Computed values

## orthorhombic Cu₂NiTeO₆ (No. 24)
r2SCAN+U results
density: 6.24 g/cm³
energy above competing phases: 15 meV/atom

## PbSb2O6-type CaSb₂O₆
HSE06 results
computed least direct gap: 5.05 eV
computed band gap with spin-orbit coupling: 4.75 eV
observed: band gap 3.6 eV (layered structure)

## orthorhombic YCoGa (No. 62)
r²SCAN results
surface energy of the lowest termination of the easiest face: 1.05 J/m²
work function of the lowest termination of the easiest face: 3.11 eV

## orthorhombic Bi₂TiO₅ (No. 36)
GGA-PBEsol results
shear modulus: 39 GPa
Young's modulus: 93 GPa

## monoclinic LaTaO4 (P21/c), interstitial Zn
r2SCAN, against HSE06's band edges results
defect's donor level, below the conduction-band bottom: 0.65 eV
defect's deepest level, from the nearer band edge: 0.65 eV

## tetragonal Ag₂InGaS₄ (No. 121)
r²SCAN results
density: 4.78 g/cm³
energy above competing phases: 19 meV/atom
cohesive energy: 3.42 eV/atom

## calcium ferrite-type CaAl₂O₄
r²SCAN results
density: 3.99 g/cm³
energy above competing phases: 31 meV/atom
cohesive energy: 6.24 eV/atom
observed: CaAl2O4 (P21/c): density 2.98 g/cm³

## Fe4Ni5Zn (Pmmm), (001) surface
r²SCAN results
surface energy: 1.96 J/m2

## tetragonal CsTaN₂(301) surface (No. 122)
r2SCAN+rVV10 results
surface energy: 1.79 J/m2

## monoclinic Sc₂V₂O₇(010) surface (No. 12), on: anion
r2SCAN+U results
adsorption energy of H on an anion: -0.43 eV

## tetragonal MgHg₄S₅ (No. 119)
r2SCAN+rVV10 results
density: 6.57 g/cm³
energy above competing phases: 50 meV/atom
cohesive energy: 2.50 eV/atom

## cubic TiRh₃ (No. 221)
the RPA on formation and cohesion (on r2SCAN's orbitals) results
remark: from hcp Ti
formation energy by the RPA: -0.62 eV per atom

## triclinic InGa₃₁O₄₈(101) surface (No. 1)
r²SCAN results
surface energy: 1.33 J/m2

## orthorhombic TiCu₂ (No. 63)
r²SCAN results
shear modulus: 54 GPa
Young's modulus: 145 GPa

## chalcopyrite MgSnAs₂ (No. 122)
DD-r2SCANH with spin-orbit coupling results
computed band gap: 1.40 eV

## Sc3Si5 (P-62m), (20-21) surface
r2SCAN+rVV10 results
surface energy: 1.37 J/m2